First-principles data

Sr₂SbBr(101) surface in I4₁/amd, 11.6 Å thick by r2SCAN meta-GGA -> surface energy 0.4 J/m2
Al₂AuPt in P2₁/c by r2SCAN meta-GGA -> density of states within about 0.4 eV of the Fermi level 0.217 states/eV per atom
Bi₂CuZr₆ in P6̄2m, Pb dopant on a Bi site, 25% Pb doping by HSE12s+SOC -> density of states within about 0.4 eV of the Fermi level 0.670 states/eV per atom
Pt₂IBr₂Cl₃ in Cc by DFT (PBEsol) (remark: doubtful) -> hole mass (harmonic mean over directions) 4.820 m_e
NiHf₂Si₃ in Fmmm by DFT (PBEsol) -> density of states within about 0.4 eV of the Fermi level 0.263 states/eV per atom
InAuNi₂ in P6mm by HSE06 hybrid DFT (remark: doubtful: it includes the strain energy of another functional's geometry) -> formation energy 0.0 eV/atom
Zr₂BTe in P6₃/mmc by HSE06 hybrid DFT -> density of states within about 0.2 eV of the Fermi level 0.402 states/eV per atom
NiRhGe in F4̄3m by DFT (PBEsol) -> density of states within about 0.4 eV of the Fermi level 0.473 states/eV per atom, shear modulus (Hill average) 57.47 GPa, Young's modulus (Hill average) 156.5 GPa, elastic constant C11 278.2 GPa, elastic constant C12 144.0 GPa, elastic constant C44 51.82 GPa
As₃Se₂ in R3̄m by r2SCAN+D3(BJ) -> density of states within about 0.4 eV of the Fermi level 0.402 states/eV per atom
CdZn₂CuTi₃Si₂ in Amm2 by SG4 -> volume 15 Å³/atom
Sn₃PtNb₁₂ in Pmmm, neutral Sn vacancy (site 1 of 2), simulation box of 32 atoms by r2SCAN meta-GGA -> mean outward shift of the defect site's first shell of neighbours -0.044 Å, largest shift of a host atom 0.079 Å
RuCs₄O₄(100) surface in I4/m, 8.5 Å thick by HSE06 hybrid DFT (remark: not the ground state) -> mean distance to the nearest neighbour 2.303 Å, distance between the film's outermost nuclei 7.975 Å, shortest distance between two atoms 1.850 Å
SnMgP, (101̄1)-oriented film, about 8 Å thick, orientation given in the ordered crystal's axes, with silicon in place of the outermost tin by SCAN+rVV10 -> density of states within about 0.2 eV of the Fermi level 0.468 states/eV per atom
MgHfZrZn in P4mm, W substituting for Hf, 1 in 8 by BEEF-vdW -> density of states within about 0.4 eV of the Fermi level 0.735 states/eV per atom
Ni₇Fe in P4/mmm, neutral Ni vacancy (site 3 of 3), simulation box of 32 atoms by TASK -> density of states within about 0.4 eV of the Fermi level 0.939 states/eV per atom, spin polarisation near the Fermi level -72.39 %, net spin moment of the cell 31.54 μB, largest spin moment on one atom 3.282 μB
Fe₂ScLaO₆ in R3 by AM05 (remark: doubtful: the moment doesn't fit the electron count, so bands are partly filled on this k-mesh) -> largest spin moment on one atom 3.501 μB